DFT results

Calculations on a recoiling N atom in BN (hexagonal BN structure, bonded to 3 B, 192-atom cell at 0 K, at r2SCAN+rVV10's lattice, kicked about 3° off [-1010], 3° from pointing at a bonded neighbour, on a line that passes 0.1 Å from the B atom 1.4 Å ahead, one trajectory after a recoil of 88.7 eV) with r2SCAN molecular dynamics yield an elapsed time t at peak PE of 41.1 fs, a displacement of the primary knock-on atom from its lattice site at maximum potential energy of 1.51 angstrom, a shortest B-B interatomic distance in the supercell during the trajectory of 1.33 angstrom, a closest approach between any boron atom and any nitrogen atom in the cell of 0.75 angstrom and a shortest N-N interatomic distance in the supercell during the trajectory of 1.15 angstrom. Calculations on the Sb PKA in aluminum antimonide (space group F-43m) (single 10.9 eV recoil event, 4 Al nearest neighbours, 144-atom supercell at 0 K, initial velocity ~3° from [-1-1-1] and 3° from the vector to one of those neighbours, aimed to miss the Al atom 2.7 Å ahead by 0.1 Å) with r2SCAN molecular dynamics yield an elapsed time t at peak PE of 175.1 fs, a displacement of the primary knock-on atom from its lattice site at maximum potential energy of 1.91 angstrom, a shortest Al-Al interatomic distance in the supercell during the trajectory of 2.68 angstrom, a closest approach between any aluminum atom and any antimony atom in the cell of 2.10 angstrom and a shortest Sb-Sb interatomic distance in the supercell during the trajectory of 2.99 angstrom.